Calculated properties

[detailed balance with unit sticking on RPBE//rev-vdW-DF2] BHF2 adsorbate on Ru(0001) (remark: the same calculation in rev-vdW-DF2 missed its lab check on binding energies): log10 of the desorption rate constant in s⁻¹ (200 °C) = 12.0, log10 of the desorption rate constant in s⁻¹ (300 °C) = 12.6, log10 of the desorption rate constant in s⁻¹ (400 °C) = 13.0
[HSE06-D3(BJ)//r2SCAN+rVV10] amorphous HfO2 surface with an OH density of 6.7 nm⁻², pyrrole adsorbed, cell footprint 1.19 nm² (remark: not checked against measurements; one patch of a glass that a learned potential made): molecular adsorption energy (negative if bound) = -0.96 eV
[ωB97M-V//ωB97X-D3(BJ)] gaseous Si(NMe2)(OMe)2, name: (dimethylamido)dimethoxosilicon: Si 3p share of the extra electron's orbital in the relaxed anion = 41 %, Si 3s share of the extra electron's orbital in the relaxed anion = 27 %, O 2p share of the extra electron's orbital in the relaxed anion = 17 %, C 2p share of the extra electron's orbital in the relaxed anion = 4 %, root-mean-square radius of the extra electron's orbital in the relaxed anion = 1.8 Å
[HSE06+D3(BJ)//r2SCAN+rVV10] gold cluster (n = 2) on a monolayer WS2 support, unreacted with the surface (remark: the same calculation in r2SCAN+rVV10 missed its lab check): energy of the heaped or upright form less the flat-lying form = -0.54 eV